According to LDA on r2SCAN+rVV10 geometries, a short-circuited RuAl(110)/Hf0.5Zr0.5O2(001)/RuAl(110) capacitor with a ferroelectric Pca2_1 film (8 cation planes thick, ordered alloy, CsCl-type RuAl strained to fit the film, abrupt single-domain model, polarization counted from cubic fluorite, with 1/2 O removed and 1/2 N added for each outermost cation at its top interface, polarized toward the top interface) (remark: not checked against measurements; includes any change in the interface's reconstruction) has an energy change from the stoichiometric interface (relative to O2 and N2 at 0 K, uncorrected) of 2.36 eV per O replaced.